crystal; space group; case; theory; remark; activation energy for Nb-vacancy-mediated diffusion at equilibrium under Nb-rich conditions, referenced to the most stable site [eV]; Q (V_Nb mechanism, equilibrium, N-rich, from the most stable site) [eV]
Nb4N3; I4/mmm; dissolved Zn, rich limits set by the pure elements or spontaneous vacancies, ignoring other compounds; RPBE on r2SCAN geometries; the same calculation in r2SCAN missed its lab check; 4.51; 3.14